{"compound": "otherwise H-terminated Si(001)-2×1", "system": "band of the symmetric Si-H stretch of SiH2 bonded to Ge and Si (one mode per cell) at the reacting site after the step Si2H6(g) → Si2H5* + H* (at the two atoms of one dimer (bare Si and bare Ge)), 2.4 nm² surface cell", "method": "DFT (PBEsol)", "remark": "not checked against measurements; the product may have lower forms", "out-of-plane IR intensity per cell [km/mol]": 4.9}
{"compound": "(101)-oriented alpha-cristobalite SiO₂ with 4.9 Q3 Si-OH surface sites per nm²", "system": "band of the C-C stretch of CH bonded to two C and Ru (the higher in wavenumber of 2 such; 2 modes per cell) at the reacting site after the step O-H* + RuCp2 → O-Ru(C5H5)* + CpH, 1.6 nm² surface cell", "method": "rev-vdW-DF2", "remark": "not checked against measurements; the product may have lower forms", "out-of-plane IR intensity per cell [km/mol]": 0.7}